formula & theory & remark & rate per path of descending the step by exchange (25 °C) [s⁻¹] & rate per path of descending the step by exchange (100 °C) [s⁻¹] & rate per path of descending the step by exchange (250 °C) [s⁻¹] & rate per path of descending the step by exchange (400 °C) [s⁻¹] \\
\hline
a single Ir adatom at a close-packed step of Rh(100) & transition-state theory on r2SCAN+rVV10 with PBEsol's prefactor & this method missed its lab check on barriers; the program warned about an electronic state; the slab's magnetism may be an artefact; the prefactor is assumed, and may be tenfold off & 0.0033 & 3.1 & 7800 & 590000 \\
Ir adatom at a close-packed Cu(100) step & transition-state theory on r2SCAN+rVV10 & this method missed its lab check on barriers; the adatom is metastable, as it's lower once it enters or rearranges the surface; the prefactor is assumed, and may be tenfold off & 43000 & 1.6e+06 & 1e+08 & 1e+09 \\